With r2SCAN+U, we obtain for ZnNi12O16H10F4 (#12) a K_0 of 99 GPa.
Calculations on K2ZnZrSe4 (Cm) with r2SCAN+rVV10 yield a K_0 of 40 GPa.
Calculations on GaPdLa2 (#38) with r2SCAN meta-GGA yield a K_0 of 53 GPa.
With r2SCAN meta-GGA, we obtain for Tb3Ni4P4 (Immm) a K_0 of 144 GPa.
With r2SCAN+rVV10, we obtain for BeSr2As2 (#59) a K_0 of 50 GPa.
Calculations on Pd2Rh5 (#166) with DFT (PBEsol) yield a K_0 of 266 GPa.
With r2SCAN meta-GGA, we obtain for RaGe4O9 (#33) a K_0 of 78 GPa.
Calculations on ZnHg3F4 (#14) with r2SCAN+rVV10 yield a K_0 of 54 GPa.